Calculated properties

We ran PET-MAD-S 1.6 (machine-learned potential) on Ir3Pd5 (C2/c) and found that its bulk modulus B is 216 GPa.

We ran HSE06 on AgCu$_3$Rh$_2$ (P4/mmm, No. 123) (remark: doubtful) and found that its bulk modulus B is 142 GPa.

When CsPo (P6$_3$/mmc, No. 194) is calculated with PBEsol, the bulk modulus B is 15 GPa.

We ran r²SCAN on CoPdTi$_4$ (P4/mmm, No. 123) and found that its bulk modulus B is 146 GPa.

When O$_8$S$_2$TlV (C2/m, No. 12) is calculated with PET-OMat-S (machine-learned potential), the bulk modulus B is 34 GPa.

We ran r²SCAN on Au2SiSe3 (Cc) and found that its bulk modulus B is 19 GPa.

We ran PBEsol on BaCaTe$_2$ (P4/mmm, No. 123) (lattice parameters set to BaSrTe$_2$ values) and found that its bulk modulus B is 28 GPa.

We ran PET-OMat-S (machine-learned potential) on HfIn$_5$Ir (P4/mmm, No. 123) and found that its bulk modulus B is 84 GPa.

We ran PET-OMAD-S (machine-learned potential) on Zr2TaNbGe2 (Immm) and found that its bulk modulus B is 141 GPa.

When MgTaCo2 (Fm-3m) (on the lattice of MgZrCo2) is calculated with PET-OMat-S (machine-learned potential), the bulk modulus B is 115 GPa.

We ran rVV10 on FeRh$_4$Sn$_2$Zn (P4/mmm, No. 123) (remark: not the ground state) and found that its bulk modulus B is 167 GPa.

We ran SOGGA11 on Ru$_2$S$_6$Sr (P-31m, No. 162) and found that its bulk modulus B is 92 GPa.

When Rb$_3$SiTe$_3$ (C2/m, No. 12) is calculated with SevenNet-0 (machine-learned potential), the bulk modulus B is 10 GPa.

When BiFTe (P3m1, No. 156) is calculated with rev-vdW-DF2, the bulk modulus B is 34 GPa.

When Fe$_2$GaGeMn$_4$ (Pmmm, No. 47) is calculated with PET-OMat-S (machine-learned potential) (remark: doubtful: it relaxed to a cell whose proportions differ from the given one's by over 8%), the bulk modulus B is 146 GPa.

We ran r²SCAN on Au$_2$LiP$_2$Yb (P-3m1, No. 164) and found that its bulk modulus B is 62 GPa.

We ran SOGGA on Pb$_2$S$_3$Sn (Immm, No. 71) (relaxed from Immm) and found that its bulk modulus B is 62 GPa.

When B$_2$Nb$_3$Sn$_2$Ti (P3m1, No. 156) is calculated with r²SCAN, the bulk modulus B is 150 GPa.

We ran HSE06+D3 on Cl$_2$Sr (R-3m, No. 166) and found that its bulk modulus B is 16 GPa. In the lab, Cl2Sr (fluorite, Fm-3m) shows a bulk modulus of 36 GPa (298 K, isothermal, from single-crystal constants, Brillouin scattering elastic constants).

We ran HSE06 on Al$_2$TiW$_5$ (P-4m2, No. 115) and found that its bulk modulus B is 246 GPa.

When InS$_2$Sb$_3$Te$_4$ (Pm, No. 6) is calculated with SevenNet-0+D3(BJ) (machine-learned potential), the bulk modulus B is 32 GPa.

When Mg$_3$Pb$_3$Pd$_2$Ru (P-62m, No. 189) is calculated with PET-OMAD-S (machine-learned potential), the bulk modulus B is 86 GPa.

We ran PET-OMat-S (machine-learned potential) on CdIr$_2$Sc (Fm-3m, No. 225) and found that its bulk modulus B is 159 GPa.

We ran PET-OMat-S (machine-learned potential) on Cu$_2$MgSSe$_3$Si (Cm, No. 8) and found that its bulk modulus B is 64 GPa.

We ran r²SCAN on MoTa$_4$Ti (F-43m, No. 216) and found that its bulk modulus B is 184 GPa.

We ran MACE-MPA-0 (machine-learned potential) on AuV$_8$ (I4/mmm, No. 139) and found that its bulk modulus B is 168 GPa.

We ran r²SCAN on Zr2AlC MAX phase (P63/mmc) and found that its bulk modulus B is 131 GPa.

We ran PET-OMat-S (machine-learned potential) on NbCo3B2 (P6/mmm) and found that its bulk modulus B is 260 GPa.

We ran r²SCAN on CaGeNi$_2$Si (P4/nmm, No. 129) and found that its bulk modulus B is 114 GPa.

We ran PBEsol on Ag$_2$Cu$_4$In$_2$Pd (C2/m, No. 12) and found that its bulk modulus B is 130 GPa.

When PdPt$_5$ (P4/mmm, No. 123) is calculated with EAM (force field), the bulk modulus B is 276 GPa.

We ran LDA on CsNa2Bi (Fm-3m) (on the lattice of CsNa2Sb) and found that its bulk modulus B is 25 GPa.